First-principles data

With rev-vdW-DF2, we obtain for Ti(CH3)Cl3* on Al-terminated Al3Ti(110) a shortest adsorbate-surface Ti-Ti bond length of 2.74 Å, a shortest Ti–Al bond length between adsorbate and surface of 2.78 Å, a shortest C–Al bond length between adsorbate and surface of 2.14 Å, a shortest Cl–Al bond length between adsorbate and surface of 2.34 Å, a d(Ti–C) in the adsorbate of 2.34 Å and a longest intra-adsorbate C-H bond length of 1.11 Å.